First-principles data

[r2SCAN meta-GGA] Fe3Mn (P4/mmm): largest atom-resolved magnetic moment = 3.18 μB, magnetic polarization J = 0.00 T, unsigned degree of spin polarisation at EF = 0.00 %, energetic preference for ferromagnetism over the lowest-lying alternative ordering = -42 meV per magnetic atom
[r2SCAN+rVV10] GeSb2Te4 (R3m): density ρ = 6.30 g/cm³, formation energy ΔEcp relative to the most competing phases = 15 meV atom⁻¹, atomization energy per atom = 2.91 eV atom⁻¹ [experimental value: GeSb2Te4 (stable, layered, R-3m): density 6.467 g/cm³ (calculated from lattice parameters)]
[r2SCAN+rVV10] Ba2LiScSi2 (Ibam): volume = 28 Å3/atom
[r2SCAN meta-GGA] KNiCu5AlAs2 (R3m): volume = 16 Å3/atom
[r2SCAN meta-GGA] Ca6Ge11La6Ni (P2_1/m) (remark: the magnetic order is undecided): largest atom-resolved magnetic moment = 0.08 μB, magnetic polarization J = 0.01 T, unsigned degree of spin polarisation at EF = 5 %
[HSE06 hybrid DFT] Ca2GaSbO6 (R3): calculated minimum direct band gap = 5.53 eV, calculated SOC-corrected band gap = 5.23 eV
[r2SCAN meta-GGA] O32PtTi15 (Fmmm): net magnetization = 0.0 Bohr magnetons per atom
[G0W0 with spin-orbit coupling] Al2SbAs (P3m1): calculated E_gap = 1.1 eV
[r2SCAN meta-GGA] CaSc2O4 (Cmcm): E_f = -3.7 eV atom⁻¹
[r2SCAN meta-GGA] Al2C2Ta3 (R-3m): volume = 14 Å3/atom
[r2SCAN meta-GGA] Y7HfN8 (Fm-3m): E_f = -2.0 eV atom⁻¹
[r2SCAN+rVV10] bismuth telluride (Fddd): E_f = -0.2 eV atom⁻¹ [experimental value: Bi2Te3 (rhombohedral, R-3m): formation enthalpy -18.7 kcal/mol (298 K)]
[r2SCAN meta-GGA] Ga2MgNi (Cmcm), (010) surface plane (remark: on (010), next to Ni): DFT-r2SCAN transition-state energy for bond cleavage in H2 = 0.65 eV, r2SCAN energy of H2 fragments coadsorbed on neighboring sites = 0.21 eV
[r2SCAN meta-GGA] PZT 75/25 (Pm), (100) surface plane: surface energy per unit area = 0.9 J/m^2
[r2SCAN meta-GGA] AuNNbTa (Cmcm), (001) surface plane: surface energy per unit area = 2.0 J/m^2
[r2SCAN+rVV10] Al4F30In4MgPb (P-1), (001) surface plane: ionization potential (semilocal DFT) = 11.45 eV, depth of the conduction band minimum below the vacuum level in semilocal DFT = 7.54 eV